Simulation summary

With HSE, we obtain for P on N's site next to a vacancy of N in wurtzite GaN (P63mc) (charge 0, spin 1/2, about Cs symmetry, nucleus: N with 4 Ga at 1.93 to 1.97 Å, 4.69 Å from the atom with the most spin) a principal ¹⁴N hyperfine value (smallest in size) of 26.1 MHz, a principal ¹⁴N hyperfine value (middle in size) of 26.1 MHz, a principal ¹⁴N hyperfine value (largest in size) of 37.1 MHz and a core-polarization part of the isotropic ¹⁴N hyperfine coupling of -3.29 MHz. With HSE, we obtain for Si_N in beta-Si3N4 (charge 0, spin 1/2, on the N site with 3 Si at a mean 1.73 Å, about C3h symmetry, nucleus: N with 3 Si at 1.73 Å, 5.78 Å from the atom with the most spin, mean of 2 alike) (remark: this charge is never the stable one) a principal ¹⁴N hyperfine value (smallest in size) of 0.33 MHz, a principal ¹⁴N hyperfine value (middle in size) of 0.33 MHz, a principal ¹⁴N hyperfine value (largest in size) of 1.00 MHz and a core-polarization part of the isotropic ¹⁴N hyperfine coupling of -0.18 MHz. Calculations on V_O in Si2N2O (Cmc2_1, No. 36) (charge -1, spin 1/2, about C1 symmetry, nucleus: N with 3 Si at 1.71 to 1.83 Å, 3.52 Å from the atom with the most spin) with HSE yield a principal ¹⁴N hyperfine value (smallest in size) of 29.9 MHz, a principal ¹⁴N hyperfine value (middle in size) of 30.1 MHz, a principal ¹⁴N hyperfine value (largest in size) of 34.1 MHz and a core-polarization part of the isotropic ¹⁴N hyperfine coupling of -0.72 MHz. Calculations on V_N in AlN (charge +2, spin 1/2, about C3v symmetry, nucleus: N with 4 Al at 1.84 to 1.91 Å, 1.84 Å from the atom with the most spin, mean of 3 alike) with HSE yield a principal ¹⁴N hyperfine value (smallest in size) of 3.54 MHz, a principal ¹⁴N hyperfine value (middle in size) of 3.61 MHz, a principal ¹⁴N hyperfine value (largest in size) of 8.61 MHz and a core-polarization part of the isotropic ¹⁴N hyperfine coupling of -1.50 MHz.